Crystal & Symmetry & System & Theory & Result \\
\hline
Y2NiGa & P4/mmm & - & BEEF-vdW & density of states within about 0.4 eV of the Fermi level 0.660 states/eV per atom \\
PdPtGe & P4/nmm & (100) surface, 9.6 Å film & PET-OMAD-S (machine-learned potential) & surface energy 1.40 J/m2 \\
BiTeSeCl$_{4}$ & P$\bar{1}$ & - & GLLB-SC & theoretical band gap 2.12 eV \\
Ti4CuZn & P4/mmm & - & PBEsol & formation energy -0.15 eV/atom \\